Calculated properties

At the r²SCAN level, copper substituted for silicon at the (110) twin boundary in MnP-structured NiSi (with 1.47 solute atoms per square nanometre) shows a min. Cu-Si interatomic distance, d_min of 2.37 Å, a min. Cu-Ni interatomic distance, d_min of 2.44 Å, a q_Bader(Cu solute) of 0.00 e and an expansion normal to the boundary relative to the clean boundary of -0.05 Å.

At the r²SCAN level, Cu substituting for Co at the Σ5 (310)[001] symmetric tilt grain boundary in fluorite CoSi2 (with 1.12 solute atoms per square nanometre) (remark: a lower structure may exist) shows a min. Cu-Si interatomic distance, d_min of 2.42 Å, a min. Cu-Co interatomic distance, d_min of 2.50 Å, a q_Bader(Cu solute) of -0.02 e and an expansion normal to the boundary relative to the clean boundary of 0.01 Å.